crystal; symmetry; system; theory; remark; result
Fe6GaGe; P4/mmm; (001) in-plane biaxial strain of +3%, no out-of-plane cell relaxation; GGA-PBEsol; -; calculated band gap 0.00 eV
Mg2Au2Ga; Immm; (010) in-plane biaxial strain of +3%, no out-of-plane cell relaxation; r²SCAN; -; "mean distance to the nearest neighbour 2.734 Å; shortest distance from Mg to its first shell of neighbours 2.899 Å; longest distance from Mg to its first shell of neighbours 3.683 Å"
NaSr2Fe2N3; Cc; -; r²SCAN; -; magnetic moment 0.00 μB/atom
Ag2HgSiSe4; I-42m; -; TPSS; doubtful: it includes the strain energy of another functional's geometry; formation energy -0.21 eV/atom
Zr4Pt7Ge6; Im-3m; pressure: 5 GPa; r²SCAN; -; "lattice constant a 8.244 Å; density 12.84 g/cm³; mean distance to the nearest neighbour 2.653 Å; shortest distance from Zr to its first shell of neighbours 2.915 Å; longest distance from Zr to its first shell of neighbours 2.958 Å; change in volume -2.593 %"
sodium titanium disulfide; P-3m1; -; GGA-PBEsol; -; formation energy -1.43 eV/atom
Cd2HfZrN4; Imma; Imma site ordering, fraction of unlike pairs = 46%; PET-OMAD-S (machine-learned potential); -; volume 12.5 Å³/atom
iron digermanide; I4/mcm; +3% uniaxial deformation along [100], cell otherwise fixed; r²SCAN; doubtful: the average over energy may be far from the value at the Fermi level itself, and can even change the other way; density of states within about 0.2 eV of the Fermi level 0.380 states/eV per atom